Within GFN1-xTB (tight binding), GeSn6C (R3m) is found to have a volume of 28 Å3/atom.